Task: estimate the WC result for LuScSi$_{2}$O$_{7}$ (C2/c) (ordered, space group C2, 33% unlike pairs) (remark: doubtful: it includes the strain energy of another functional's geometry).
Answer: total energy with respect to the C2 configuration with 100% unlike-atom pairs 10.01 meV per atom

Task: estimate the MACE-MPA-0+D3(BJ) (machine-learned potential) result for ZrGeSi$_{2}$O$_{8}$ (C2) (ordered, space group C2, 50% unlike pairs).
Answer: total energy with respect to the C2 configuration with 100% unlike-atom pairs -5.980 meV per atom

Task: estimate the DFT-PBE result for YScSi$_{2}$O$_{7}$ (C2/m) (ordered, space group C2, 67% unlike pairs) (remark: doubtful: it includes the strain energy of another functional's geometry).
Answer: total energy with respect to the C2 configuration with 100% unlike-atom pairs 0.621 meV per atom